Simulation summary

Within HSE06, Ti_Ga–Li_Ga in β-Ga2O3 in C2/m, #12 (charge +2, spin 3/2, on the Ga site with 4 O at a mean 1.84 Å and the Ga site with 6 O at a mean 2.00 Å, about Cs symmetry, nucleus: Ga with 4 O at 1.82 to 1.89 Å, 3.54 Å from the atom with the most spin, mean of 2 alike) (remark: the ground state is unsure; the isotropic part lacks core polarization) is found to have a principal ⁶⁹Ga hyperfine value (smallest in size) of -25.1 MHz, a principal ⁶⁹Ga hyperfine value (middle in size) of -26.1 MHz and a principal ⁶⁹Ga hyperfine value (largest in size) of -26.5 MHz.
Within HSE06, V_Ga–S_N in GaN (charge +1, spin 3/2, about C3v symmetry, nucleus: Ga with 4 N at 1.94 to 1.98 Å, 4.95 Å from the atom with the most spin) (remark: the ground state is unsure; the isotropic part lacks core polarization) is found to have a principal ⁶⁹Ga hyperfine value (smallest in size) of -1.95 MHz, a principal ⁶⁹Ga hyperfine value (middle in size) of -2.52 MHz and a principal ⁶⁹Ga hyperfine value (largest in size) of -2.52 MHz.
V_Ga–Se_As in GaAs (charge -1, spin 1/2, about Cs symmetry, nucleus: Ga with 4 As at 2.46 to 2.50 Å, 2.47 Å from the atom with the most spin, mean of 2 alike) was studied in HSE06 (remark: probably depends on the cell's size; the isotropic part lacks core polarization), where its principal ⁶⁹Ga hyperfine value (smallest in size) equals 11.6 MHz, its principal ⁶⁹Ga hyperfine value (middle in size) equals 14.4 MHz and its principal ⁶⁹Ga hyperfine value (largest in size) equals 45.2 MHz.